Mo3PN4 (R3m) was studied in PET-MAD, harmonic, on a structure that the potential relaxed and DFT didn't, where its lowest Γ-point optical phonon frequency from a machine-learned potential (negative if imaginary) equals 54 cm⁻¹, its ω_max(Γ) (MLIP, no LO-TO splitting) equals 967 cm⁻¹, its MLIP-predicted frequency of the softest cell-doubling mode (negative for an unstable mode) equals 27 cm⁻¹, its largest imaginary phonon frequency from a machine-learning potential (given as negative, 0 if none) equals 0 cm⁻¹, its highest phonon wavenumber calculated with a machine-learning force field equals 967 cm⁻¹ and its average vibrational frequency calculated with a machine-learned force field equals 416 cm⁻¹.